| Compound | System | Functional | Total spin squared ⟨S²⟩ at an interatomic distance of 2.4 Å |
|---|---|---|---|
| isolated system of one neutral sodium atom and one neutral phosphorus atom | lowest-energy state found, separate α and β spatial orbitals | scalar-relativistic r2SCAN | 2.02 |